Formula & Space group & Method & Lowest zone-center optical phonon frequency (negative if imaginary) [cm⁻¹] \\
\hline
CdPb$_{6}$Se$_{7}$ & I4/mmm, No. 139 & r2SCAN & -52.57 \\